Within DFT-LDA, a neutral bromine vacancy (VBr) (4-fold site) in AgRbBr₃ (I4/m) (30-atom simulation cell) is found to have a density of states within about 0.4 eV of the Fermi level of 0.322 states/eV per atom.
Within PBEsol+DMFT, AgPtPd₂O₆ (Cmmm) is found to have a largest lasting moment of a d shell in the paramagnet of 0.033 μB, a largest instantaneous moment of a d shell of 1.138 μB and a mass enhancement of the quasiparticles of 1.011.